ZrBe2H2 (P-3m1) was studied in r²SCAN, where its 300 K resistivity of 8-nm-wide square nanowires calculated with the r²SCAN functional equals 123.6 μΩ cm.